## InAl7N8 in Cm, K on Al's site, an ordered alloy, on the 2a site with 4 N neighbours at a mean 1.91 Å
DD-RSH-CAM results
remark: this charge state isn't settled
K–N nearest-neighbour bond length for charge +1: 2.38 Å
off-center displacement of K (charge state +1): 0.06 Å
K–N nearest-neighbour bond length for charge -1: 2.36 Å
off-center displacement of K (charge state -1): 0.17 Å
K–N nearest-neighbour bond length for charge -2: 2.40 Å
off-center displacement of K (charge state -2): 0.14 Å